free-standing ZrO2 slab (parent phase: monoclinic P21/c, orientation: (111), cation layers: 6), unpassivated, 49 Å² cell containing 2 Gd_Zr and 1 oxygen vacancy, dopants in the second cation layer from the surface
functional: one-shot HSE06 on r2SCAN+rVV10 orbitals and geometries
remark: not checked against measurements
dopant solution energy (bixbyite Gd2O3 consumed, monoclinic ZrO2 formed): 0.035 eV per Gd

freestanding Hf0.5Zr0.5O2 membrane with (111) faces and 6 cation layers, derived from the polar oIII polymorph (Pca2_1), polar axis c, Hf and Zr in alternate planes, with 1 × (OH⁻ added on the positive face and H⁺ added on the negative face), doped with 2 Gd for Hf and 1 O vacancy per 45 Å² cell, dopants in the outermost cation layer at the polarization's positive face
functional: PBEsol on r2SCAN+rVV10 geometries
remark: not checked against measurements; includes a lasting rearrangement of the host
dopant solution energy (bixbyite Gd2O3 consumed, monoclinic HfO2 formed): -0.896 eV per Gd